Calculated properties

wurtzite ZnO in P6_3mc, N–vacancy complex (N_O–v_O), charge +1, atom: Zn with 1 N at 1.86 Å and 2 O at 1.93 Å, 1.9 Å from the defect by HSE06 ΔSCF on r2SCAN geometries (remark: such values missed their lab check, which had only other elements) => Zn 2p core-level binding energy shift from the defect-free crystal 0.60 eV
isolated neutral Rh–Ir atom pair, lowest state found, classical two-body scattering using the repulsive portion of V(R), COM collision energy by scalar-relativistic r2SCAN (remark: not checked against measurements) => momentum-transfer cross section at 100 eV 4.90 Å², momentum-transfer cross section at 300 eV 3.34 Å², momentum-transfer cross section at 1000 eV 2.01 Å², momentum-transfer cross section at 3000 eV 1.14 Å²
loss of one H atom from adsorbed CH3CH(CH3)NC to the Ni(111) surface, leaving CH3CH(CH2)NC* and H* by harmonic transition-state theory on optB88-vdW//rev-vdW-DF2 (remark: the same calculation in rev-vdW-DF2 missed its lab check on barriers) => log10 k_fwd (s⁻¹) at 200 °C 3.0, log10 k_fwd (s⁻¹) at 300 °C 4.6, log10 k_fwd (s⁻¹) at 400 °C 5.7, log10 kb (s⁻¹ per site, unit coverages) at 300 °C 8.2
single Pb atom on freestanding 1H-MoSe2 monolayer with one Se vacancy in the top Se layer, at the transition state for crossing the sheet by r2SCAN+rVV10 => out-of-plane position relative to the sheet centre plane -1.64 Å, Bader effective charge of Pb, positive for electron loss 0.48 e, Pb magnetic moment (Hirshfeld) 0.14 μB, total spin magnetic moment 2 μB, shortest Pb-Se distance 2.49 Å, shortest Pb-Mo distance 2.67 Å